First-principles data

compound	symmetry	case	functional	remark	result
monoclinic Bi₂Sb₄Se₃Te₆	Cm	-	r2SCAN+D3(BJ)-ATM	-	directional harmonic mean hole mass ⟨1/mh*⟩⁻¹ 0.127 m_e
GaS2	P-1	sheet, 1 layer	rVV10	-	directional harmonic mean hole mass ⟨1/mh*⟩⁻¹ 2.833 m_e
Zn4Sn4AsP5Sb2	P1	-	HLE16	-	directional harmonic mean hole mass ⟨1/mh*⟩⁻¹ 0.149 m_e
tetragonal Sr₂Ba₂S₃O	I4/mmm	-	LDA (VWN)	doubtful	directional harmonic mean hole mass ⟨1/mh*⟩⁻¹ 0.806 m_e
trigonal PtSrTeO₆	P312	-	HSE06 hybrid DFT	doubtful	directional harmonic mean hole mass ⟨1/mh*⟩⁻¹ 3.421 m_e
La3YCu4S4Te4	P1	-	r2SCAN meta-GGA	-	directional harmonic mean hole mass ⟨1/mh*⟩⁻¹ 0.418 m_e; G_VRH 33.60 GPa; polycrystalline Young's modulus (Hill) 86.14 GPa; energy relative to the composition-weighted average of YCuSTe and LaCuSTe in their P21/c forms 2.180 meV per atom; νH 0.282; longitudinal wave speed cL in a polycrystal 4.209 km s⁻¹
orthorhombic AuScBaS₃	Cmcm	-	DFT (PBEsol)	-	directional harmonic mean hole mass ⟨1/mh*⟩⁻¹ 0.609 m_e; G_VRH 33.15 GPa; polycrystalline Young's modulus (Hill) 84.68 GPa; νH 0.277; longitudinal wave speed cL in a polycrystal 4.220 km s⁻¹
Pb4CdS5	Immm	-	DFT (PBEsol)	-	directional harmonic mean hole mass ⟨1/mh*⟩⁻¹ 0.359 m_e
monoclinic Li₄S₃OH₄	Pm	-	AK13	-	directional harmonic mean hole mass ⟨1/mh*⟩⁻¹ 1.654 m_e
tetragonal Rb₂TeCl₆	I4/m	-	mBEEF	doubtful	directional harmonic mean hole mass ⟨1/mh*⟩⁻¹ 2.791 m_e
trigonal CuYMgP₂	P3m1	-	rVV10	-	directional harmonic mean hole mass ⟨1/mh*⟩⁻¹ 0.273 m_e
rhombohedral AuCa₂O₂Br	R3̄m	-	r2SCAN meta-GGA	doubtful	directional harmonic mean hole mass ⟨1/mh*⟩⁻¹ 7.324 m_e
trigonal AlGeO₃	P3̄1m	-	vdW-DF	-	directional harmonic mean hole mass ⟨1/mh*⟩⁻¹ 0.679 m_e
Zn2MgCdS3Se	Pm	-	DFT (PBEsol)	doubtful	directional harmonic mean hole mass ⟨1/mh*⟩⁻¹ 0.632 m_e
tetragonal CsClF	I4/mmm	-	r2SCAN+SOC	doubtful	directional harmonic mean hole mass ⟨1/mh*⟩⁻¹ 8.189 m_e
monoclinic SnZrHf₂S₈	C2/m	free-standing 2D crystal, thickness of 3 layers	r2SCAN+D3(BJ)-ATM+SOC	-	directional harmonic mean hole mass ⟨1/mh*⟩⁻¹ 0.369 m_e
tetragonal ZnBaS₂	P4₂/m	-	MGGAC	-	directional harmonic mean hole mass ⟨1/mh*⟩⁻¹ 0.927 m_e
rhombohedral SnSr₄O₆	R3̄c	-	r2SCAN meta-GGA	doubtful	directional harmonic mean hole mass ⟨1/mh*⟩⁻¹ 5.333 m_e
monoclinic CdMg₂Se₃	Cc	-	HSE12	-	directional harmonic mean hole mass ⟨1/mh*⟩⁻¹ 0.468 m_e
tetragonal InK₃Br₄	I4/mmm	-	r2SCAN+D3(BJ)-ATM	-	directional harmonic mean hole mass ⟨1/mh*⟩⁻¹ 0.408 m_e
monoclinic AlGa₃Sc₂N₆	C2/m	-	HISS+SOC	doubtful	directional harmonic mean hole mass ⟨1/mh*⟩⁻¹ 0.621 m_e
trigonal CoOsBaO₆	P312	-	r2SCAN+rVV10	doubtful	directional harmonic mean hole mass ⟨1/mh*⟩⁻¹ 1.970 m_e
monoclinic CaSr₅O₆	C2/m	-	r2SCAN meta-GGA	-	directional harmonic mean hole mass ⟨1/mh*⟩⁻¹ 0.900 m_e
monoclinic MgSrLiSiN₃	C2/m	-	HSE06 hybrid DFT	-	directional harmonic mean hole mass ⟨1/mh*⟩⁻¹ 1.652 m_e